Calculated properties

[r2SCAN] ZrPdIn (P-62m): resistivity times mean free path along worst axis = 174 ×10⁻¹⁶ Ω m²
[r2SCAN] La3IrAl3Sn2 (P-62m): states at the Fermi level = 0.27 per eV per atom
[r2SCAN] YPd7As2 (I4/mmm): states at the Fermi level = 0.46 per eV per atom
[r2SCAN] Ca2InAlO5 (Cmc21): quadrupole coupling size (Al) = 6.52 MHz, highest NQR line (Al) = 1.93 MHz
[HSE06] Br6 Ca1 Cs1 Pu1 (P-31c): computed band gap = 3.52 eV
[r2SCAN] C2 Ga1 Ti3 (P63/mmc): resistivity times mean free path along worst axis = 62.6 ×10⁻¹⁶ Ω m²
[r2SCAN+rVV10] Ba2 Ga1 Se5 Ti1 (Cmc21): field gradient Vzz (Ga) = -4.11 ×10²¹ V/m², field gradient's asymmetry (Ga) = 0.52, quadrupole coupling size (Ga) = 17.0 MHz, highest NQR line (Ga) = 8.87 MHz, field gradient Vzz (Ti) = 5.92 ×10²¹ V/m², field gradient's asymmetry (Ti) = 0.18
[r2SCAN+U+rVV10] KBiMn2Cl8 (P-1): volume = 27.1 Å³ per atom
[r2SCAN with spin–orbit coupling] C15H9Cl2NO3 (P-1): valence spin splitting = 0.00 meV, valence spin splitting coefficient α = 0.00 eV Å, conduction spin splitting = 0.00 meV, conduction spin splitting coefficient α = 0.00 eV Å
[r2SCAN+rVV10] As4 Te3 (R-3m): nearest neighbours (As–As) = 2.61 Å, nearest neighbours (As–Te) = 2.81 Å
[r2SCAN] Mg2TaNb2O8 (P-1): volume = 11.2 Å³ per atom
[r2SCAN+U shifted to the HSE06 gap] Co1 Ge1 Na2 O4 (Pc): onset of direct absorption at 1 per μm = 4.01 eV, computed onset above band gap = 0.80 eV, onset of direct absorption at 10 per μm = 4.94 eV, direct absorption at 589 nm = 0.00 per μm, efficiency of an ideal solar cell 0.5 μm thick by direct absorption = 0.1 %
[r2SCAN] Ge7 Sr5 (P-62m): unscreened plasma energy of free electrons = 2.41 eV, least unscreened plasma energy over polarisations = 1.21 eV, lowest plasmon = 12.45 eV, sunlight absorbed by an opaque piece = 57 %, daylight through a 10 nm film = 33 %, width of hyperbolic range = 0.00 eV
[r2SCAN] Li1 O1 Sc2 Sn1 (P4/mmm): field gradient Vzz (Li) = -0.09 ×10²¹ V/m², field gradient's asymmetry (Li) = 0.00, quadrupole coupling size (Li) = 0.085 MHz, highest NQR line (Li) = 0.043 MHz, field gradient Vzz (Sc) = 3.75 ×10²¹ V/m², field gradient's asymmetry (Sc) = 0.82
[r2SCAN] Al3 Au1 Ni2 Zr3 (P-62m): mean interband ε2 from 800 to 2500 nm = 37
[r2SCAN] Cu1 Pd6 Sc1 (P4/mmm): interband ε2 (0.5 eV) = 101, interband ε2 (0.75 eV) = 47, interband ε2 (1 eV) = 30, interband ε2 (1.25 eV) = 23, interband ε2 (1.5 eV) = 19, interband ε2 (2 eV) = 19